1. tetragonal CdCrSn in P4/nmm, tetragonal: rVV10 net magnetization 0.00 μ_B/atom
2. tetragonal AgMn2InTe4 in I-42m, tetragonal: mBJ net magnetization 0.00 μ_B/atom
3. trigonal Ca3FeNb2O9 in P-3m1, trigonal: HSE06 net magnetization 0.27 μ_B/atom
4. monoclinic MnRuP4 in P2/m, monoclinic: r²SCAN net magnetization 0.17 μ_B/atom
5. orthorhombic IrNi5 in Cmmm, orthorhombic, (010) biaxial strain, ε = -2.25%: LDA net magnetization 0.29 μ_B/atom
6. hexagonal Fe6BGe2 in P-62m, hexagonal: r²SCAN+rVV10 net magnetization 1.52 μ_B/atom
7. MnSn2 in I4/mcm: r²SCAN net magnetization 1.05 μ_B/atom
8. cubic Hf3VN in Pm-3m, cubic, keeping the Hf3TiN lattice: PBEsol net magnetization 0.00 μ_B/atom
9. CoNi4 in Immm: SCAN net magnetization 0.94 μ_B/atom
10. hexagonal Ni2Co3Pd in P-6m2, hexagonal, (11-20) biaxial strain, ε = -0.5%: PBEsol net magnetization 1.14 μ_B/atom
11. NaRuF6 in R-3: MS1 net magnetization 0.38 μ_B/atom
12. Ni2CuIn in P4/mmm, on the lattice of Pd2CuIn: PBEsol net magnetization 0.00 μ_B/atom